Calculated properties

- Hf3VN4 (Pmmm), on the lattice of Hf3TiN4: HSE06 calculated bandgap 0.00 eV
- trigonal Mg₂Ir₃Sb (P3̄m1): PBEsol ρλ along the c-axis 22.36 10⁻¹⁶ Ω m², Poisson's ratio (Voigt–Reuss–Hill average) 0.355, v_L (polycrystal) 4.387 km/s, transverse acoustic velocity v_T in polycrystalline form 2.081 km/s, θ_D from elastic constants 280.9 K